Within SevenNet-0 (machine-learned potential), the (001) face of ordered CuGa0.5Al0.5O2 (Pnnm, orthorhombic) (film thickness 5.8 Å) is found to have an E_surf of 0.92 J/m^2.

Within PBE0@PBE, a sheet of GeSn2S3Se3 (Cm) (2 layers) (remark: doubtful) is found to have an ionisation energy of 6.54 eV.